First-principles data

Formula; Space group; Theory; Result
Sc4PbAsTe2; P2/m; DFT (r2SCAN); bulk modulus B0 70 GPa
monoclinic Au2HgSnSSe3; Cm, monoclinic; PET-OMAD-S (machine-learned potential); min. optical phonon freq. at Γ (imag. as negative) 28.00 cm-1